Simulation summary

1. rhombohedral Sc<sub>4</sub>IrCu<sub>2</sub>Al in R-3m, (10-10) slab, 5.3 Å thick film: DFT (r2SCAN) E<sub>surf</sub> 1.6 J/m²
2. BaHAt in P4/nmm, (100) surface, 14.2 Å film: r2SCAN+SOC (remark: doubtful: it includes the strain energy of another functional's geometry) E<sub>surf</sub> 0.4 J/m²
3. monoclinic AcCN<sub>2</sub>F in P2<sub>1</sub>/m, (010) slab, 8.2 Å thick film: r2SCAN+SOC (remark: doubtful: it includes the strain energy of another functional's geometry) E<sub>surf</sub> 0.7 J/m²
4. orthorhombic Pb<sub>2</sub>CdS<sub>3</sub> in Immm, (001) slab, 12.1 Å thick film: HSEsol (remark: doubtful: it includes the strain energy of another functional's geometry) E<sub>surf</sub> 0.3 J/m²
5. orthorhombic Ta<sub>2</sub>Ru<sub>5</sub>As in Pbam, (100) slab, 13.5 Å thick film: r2SCAN+D3(BJ)-ATM E<sub>surf</sub> 3.0 J/m²
6. orthorhombic In<sub>2</sub>AlP<sub>3</sub> in Cmc2<sub>1</sub>, (110) slab, 11.9 Å thick film: mBEEF (remark: doubtful: it includes the strain energy of another functional's geometry) E<sub>surf</sub> 0.6 J/m²
7. trigonal Y<sub>3</sub>Sb<sub>2</sub>Se in P-3m1, (11-20) slab, 6.4 Å thick film: DFT (r2SCAN) E<sub>surf</sub> 1.1 J/m²
8. tetragonal Ti<sub>4</sub>IrAu in P4/mmm, (110) slab, 8.6 Å thick film: DFT-PBEsol E<sub>surf</sub> 2.2 J/m²
9. CaSc4Pd5 in P4/mmm, (110) surface, 4.7 Å film: DFT-PBEsol E<sub>surf</sub> 1.2 J/m²
10. tetragonal MnFeHfSi<sub>2</sub> in I-4m2, (100) slab, 7.4 Å thick film: DFT (r2SCAN) (remark: doubtful: it includes the strain energy of another functional's geometry) E<sub>surf</sub> 2.4 J/m²
11. LiSnS2 in R-3m, (10-10) surface, 8.7 Å film: hybrid DFT (HSE06) (remark: doubtful: it includes the strain energy of another functional's geometry) E<sub>surf</sub> 0.2 J/m²
12. Si2CSn in Fmm2, (100) surface, 16.5 Å film: DFT (LDA) (remark: doubtful: it includes the strain energy of another functional's geometry) E<sub>surf</sub> 1.1 J/m²
13. YPdGa in Pnma, (001) surface, 15.0 Å film: PET-MAD-S 1.6 (machine-learned potential) E<sub>surf</sub> 1.6 J/m²
14. Pu2Rh2In in P4/mbm, (100) surface, 3.7 Å film: optB86b-vdW+SOC (remark: doubtful: it includes the strain energy of another functional's geometry) E<sub>surf</sub> 1.6 J/m²
15. orthorhombic Ti<sub>2</sub>NbSi<sub>6</sub> in C222, (001) slab, 6.6 Å thick film: MACE-MPA-0 (machine-learned potential) E<sub>surf</sub> 1.8 J/m²
16. Ir2Rh in I4/mmm, (100) surface, 5.4 Å film: DFT-PBEsol E<sub>surf</sub> 3.3 J/m²